Computed values

1. Rb3V2F7 (I4/mmm): r²SCAN + SOC anisotropy constant K 0.010 MJ/m³, MCA energy 0.0063 meV per magnetic atom
2. Fe2RhPd5 (Pbam, no. 55): r²SCAN + SOC anisotropy constant K 0.11 MJ/m³, MCA energy 0.040 meV per magnetic atom, μ₀H_a 0.28 T, magnetic hardness parameter 0.38, theoretical limit of the magnetic energy product (BH)_max 159 kJ/m³